Calculations on polar orthorhombic (Pca21) HfO$_{2}$ with Al on 9.38% of the cation sites and V on 9.38% of the cation sites (stress-free, one quasi-random Hf26Al3V3O64 cell) with r2SCAN+rVV10 yield an effective coordination number of Al of 5.0, a mean bond length of Al of 1.914 Å, an effective coordination number of Hf of 6.3, a mean bond length of Hf of 2.110 Å, an effective coordination number of V of 4.5 and a mean bond length of V of 1.813 Å.
With r2SCAN+rVV10, we obtain for AlN:Zn,Ti (8.33 and 8.33 cat%, respectively), layered hexagonal structure with the layers fixed flat (clamped to the wurtzite phase's (0001) plane at -2% biaxial strain, one quasi-random Al40Zn4Ti4N48 cell) an effective coordination number of Al of 3.3, a mean bond length of Al of 1.783 Å, an effective coordination number of Zn of 3.1, a mean bond length of Zn of 1.865 Å, an effective coordination number of Ti of 3.6 and a mean bond length of Ti of 1.852 Å.
With r2SCAN+rVV10, we obtain for rock salt Al0.75Sc0.25N with Zn on 4.17% of the cation sites and Hf on 4.17% of the cation sites (stress-free, one quasi-random Al32Sc12Hf2Zn2N48 cell) an effective coordination number of Al of 5.9, a mean bond length of Al of 2.065 Å, an effective coordination number of Sc of 5.9, a mean bond length of Sc of 2.162 Å, an effective coordination number of Zn of 5.8 and a mean bond length of Zn of 2.187 Å.
With r2SCAN+rVV10, we obtain for zinc blende AlN with Ga on 12.5% of the cation sites and La on 12.5% of the cation sites (stress-free, one quasi-random Al36Ga6La6N48 cell) an effective coordination number of Al of 4.0, a mean bond length of Al of 1.909 Å, an effective coordination number of La of 4.0, a mean bond length of La of 2.326 Å, an effective coordination number of Ga of 4.0 and a mean bond length of Ga of 1.967 Å.
With r2SCAN+rVV10, we obtain for AlN:Sr,Ge (12.5 and 12.5 cat%, respectively), layered hexagonal structure with the layers fixed flat (stress-free, one quasi-random Al36Sr6Ge6N48 cell) an effective coordination number of Al of 4.1, a mean bond length of Al of 1.948 Å, an effective coordination number of Ge of 4.4, a mean bond length of Ge of 1.945 Å, an effective coordination number of Sr of 4.8 and a mean bond length of Sr of 2.349 Å.
Calculations on antipolar orthorhombic (Pbca) HfO$_{2}$ co-doped with 3.12 cat.% Al and 3.12 cat.% V (stress-free, one quasi-random Hf30AlVO64 cell) with r2SCAN+rVV10 yield an effective coordination number of Al of 5.5, a mean bond length of Al of 1.974 Å, an effective coordination number of Hf of 6.8, a mean bond length of Hf of 2.130 Å, an effective coordination number of V of 5.3 and a mean bond length of V of 1.918 Å.
With r2SCAN+rVV10, we obtain for held-flat layered hexagonal Al$_{0.75}$Sc$_{0.25}$N with O on the anion sublattice (6.25% of sites) and compensating vacancies on the cation sublattice (2.08% of sites) (clamped to the wurtzite phase's (0001) plane at +3% biaxial strain, one quasi-random Al35Sc12N45O3 cell) an effective coordination number of Al of 4.2, a mean bond length of Al of 1.918 Å, an effective coordination number of Sc of 4.7, a mean bond length of Sc of 2.074 Å, an effective coordination number of N of 4.2 and a mean bond length of N of 1.952 Å.